First-principles data

## Ba4PbMo5O10F20 (space group P1)
r2SCAN results
hole self-trapping energy: 1.26 eV
hole polaron level depth (ε_pol − E_VBM): 3.14 eV

## matlockite-type YOCl
r2SCAN+rVV10 results
hole self-trapping energy: 0.55 eV
hole polaron level depth (ε_pol − E_VBM): 1.48 eV